Computed values

crystal & symmetry & case & method & surface energy γ [J/m^2] \\
\hline
Cd$_{4}$ZnTe$_{5}$ & #160 & (11$\bar{2}$6) surface plane & r2SCAN+rVV10 & 0.51 \\
Cu$_{14}$ZnIn & #123 & (110) surface plane & r2SCAN & 1.52 \\